First-principles data

Pd2Al3 (P-3m1, trigonal), randomly placed Al vacancies, c = 6.0/100 per lattice site, or 10% relative to Al sites only by PBEsol -> typical Pd–Pd nearest-neighbor distance 2.87 angstrom, typical separation of Pd from its nearest Al neighbour 2.51 angstrom, typical Al–Al nearest-neighbor distance 2.83 angstrom